Computed values

According to r²SCAN, SrMg2Sb2 (P-3m1) has a formation energy from the elements of -0.94 eV/atom.
According to r²SCAN, Mn₂TaC₂ (R3̄m) has a formation energy from the elements of -0.24 eV/atom.
According to r²SCAN, CoMn₃ (Cmcm) has a formation energy from the elements of -0.11 eV/atom.
According to r2SCAN+rVV10, Ga₂InLaO₆ (Ibca) has a formation energy from the elements of -2.50 eV/atom.
According to r²SCAN, Ba₃CS (P4/nmm) has a formation energy from the elements of -0.99 eV/atom.
At the r²SCAN level, Li2CaC4 (Pnma) shows a formation energy from the elements of -0.04 eV/atom.
According to r2SCAN+rVV10, Si₂Bi₂Se (P1̄) has a formation energy from the elements of -0.08 eV/atom.
At the GGA-PBEsol level, Pd₆NiTe (Fm3̄m) shows a formation energy from the elements of -0.07 eV/atom.